First-principles data

Formula, Symmetry, Case, Functional, Result
SrLiBi, #194, -, B1WC, mean atomic volume 28.6 Å^3/atom
ordered KSe0.5S0.5, #186, +1.5% biaxial strain in the (0001) plane, r2SCAN, strain energy Es 2.133 meV per atom; average of the two in-plane principal stresses (tension taken as positive) 0.695 GPa
Cd4Hg2S3Te2Se, #8, -, Stillinger-Weber (force field), "GH 25.34 GPa; modulus of elasticity (Hill average) 65.67 GPa; maximum zone-centre vibrational frequency of the computational cell 349.0 1/cm; E_mix (ref. Cd4Hg2S3Te3 and Cd4Hg2S3Se3, both Cm) 9.351 meV per atom; Hill-averaged Poisson ratio 0.296; isotropic aggregate VP 3.727 km s⁻¹"
CuGeP2, I-42d, -, LDA, formation energy from the elements -0.07 eV per atom